According to r²SCAN, SnAgCoGe2 (I4/mmm) has a formation energy from the elements of 0.18 eV per atom.
According to GGA-PBEsol, LiMgSc5V2N8 (P3m1) has a bulk modulus B of 200 GPa.
At the GGA-PBEsol level, V2MnN3 (Amm2) shows a magnetic moment per atom of 0.00 μ_B/atom.
According to r²SCAN, V3Sn (Cmcm) (remark: the magnetic order is undecided) has a maximum magnetic moment on an individual atom of 0.95 Bohr magnetons, a saturation magnetisation μ_0M_s of 0.00 T and a magnitude of the spin polarization at the Fermi level of 0.00 %.